Calculated properties

| crystal | space group | system | theory | remark | result |
|---|---|---|---|---|---|
| ordered Mg0.5Hg0.5S | R-3m, No. 166 | at 4 GPa | DD-RSH-CAM | - | calculated band gap 2.57 eV |
| Na2HPS4 | P1, No. 1 | - | TASK | - | conduction-band effective mass 1.09 m0 |
| BaSb2O6 | P4/mmm, No. 123 | - | AM05 | - | N(E) within ~0.2 eV of E_F 0.241 states/eV per atom |
| Cd4S3Se | Amm2 | - | r2SCAN meta-GGA | without LO-TO splitting | highest Γ-point phonon frequency 288 cm^-1 |
| ThNa2Br3Cl3 | P31m, No. 157 | - | DFT-LDA | - | highest phonon frequency at q = 0 for the cell used in the calculation 271.2 cm^-1 |
| Ga3Ir2 | P-3m1, No. 164 | - | PET-OMat-S (machine-learned potential) | - | heat of formation -0.38 eV/atom |
| HfMgN2 | I41/amd, No. 141 | - | optB88-vdW | - | volume per atom 11.4 A^3/atom |
| MgGaAlSeS2Te | P1 | - | r2SCAN+SOC | - | volume per atom 25.6 A^3/atom |
| Al2ZnCuAu2Ti2 | P-4m2, No. 115 | - | GAM | - | volume per atom 16.0 A^3/atom |
| BaPdBi2 | Cmcm | - | r2SCAN meta-GGA | - | bulk modulus B 52 GPa |
| WVGe4 | C2/m, No. 12 | - | r2SCAN meta-GGA | - | volumetric mass density 9.846 g/cc; average distance from each atom to its closest neighbor 2.652 Å; average distance from W to its 10 nearest neighbors 2.709 Å |
| InYBr6 | C2, No. 5 | - | DFT-LDA | - | conduction-band effective mass 0.54 m0 |
| B2NP | Pmn21, No. 31 | under uniaxial strain of -2.25% in the [010] direction | r2SCAN meta-GGA | - | strain-induced change in total energy 8.497 meV/atom; uniaxial stress σ (positive in tension) -13.84 GPa |
| InMg2N | R-3m, No. 166 | - | SCAN+rVV10 | - | N(E) within ~0.2 eV of E_F 0.234 states/eV per atom; ⟨v_F⟩ 6.595 10⁵ m/s |
| Ba2AgAu4Bi3 | P-4m2 | - | PET-OMAD-S (machine-learned potential) | without LO-TO splitting | highest Γ-point phonon frequency 129 cm^-1 |
| NbCsNa2O4 | I-42m, No. 121 | biaxially strained by -3% in the (001) plane | HISS | without LO-TO splitting | highest Γ-point phonon frequency 865 cm^-1 |